First-principles data

Task: estimate the GGA-PBEsol result for cobalt distannide (Fm3̄m) ((001) biaxial strain, ε∥ = +1%, ε⊥ = 0).
Answer: theoretical band gap 0.00 eV

Task: estimate the r²SCAN result for TiSO (P21212).
Answer: theoretical band gap 0.55 eV

Task: estimate the BEEF-vdW result for MgZnZr (P4/nmm) ((001) biaxial strain, ε = +3.6%).
Answer: electronic density of states near the Fermi level (within about 0.2 eV) 0.746 states/eV per atom, total energy per atom referenced to zero strain 10.34 meV per atom and mean in-plane stress σ∥ (positive = tensile) 0.403 GPa

Q: What does AM05 give for InAg2Bi (Pmmn)?
A: The electronic density of states near the Fermi level (within about 0.2 eV) is 0.361 states/eV per atom.

Q: What does GGA-PBEsol give for Fe₃NiZr₈ (P422)?
A: The average volume per atom is 18.0 Å³/atom.

Q: What does HSE give for ZrNbRu (I4mm) (on the lattice of TaNbRu)?
A: The electronic density of states near the Fermi level (within about 0.2 eV) is 0.297 states/eV per atom and the ⟨vF⟩ is 7.807 10⁵ m/s.

Task: estimate the HSE result for Cd₄Hg₂SeTe₅ (P3m1).
Answer: theoretical band gap 0.72 eV

Q: What does vdW-DF-cx give for In₄IrLa₂Pd (Amm2) (remark: doubtful: it includes the strain energy of another functional's geometry)?
A: The formation energy per atom is -0.63 eV/atom.

Q: What does HSE give for LiMg₂Zr₂ (I4/mmm) (remark: doubtful: it relaxed to a cell whose proportions differ from the given one's by over 8%)?
A: The stiffness matrix element C33 is 75.26 GPa, the stiffness matrix element C44 is 60.37 GPa, the Poisson's ratio νH in the Hill approximation is 0.235, the aggregate compressional wave velocity VP is 5.350 km s⁻¹, the aggregate shear-wave velocity VS is 3.150 km s⁻¹ and the Debye characteristic temperature from elastic data is 377.4 K.

Task: estimate the GGA-PBEsol result for AuBrLi₂ (Fm3̄m).
Answer: volumetric mass density 6.464 g cm⁻³, mean NN distance 2.895 Å, a-axis lattice constant 6.685 Å and ⟨dNN⟩ (Li site, 8-fold coordination) 2.895 Å

Task: estimate the PET-MAD-S 1.6 (machine-learned potential) result for Au₂S₃SnTeZn (Cm).
Answer: average volume per atom 24.7 Å³/atom

Q: What does r²SCAN give for N₂PbSr (I4̄2d)?
A: The frequency of the lowest Γ-point optical mode (negative values denote imaginary frequencies) is 99.28 cm⁻¹.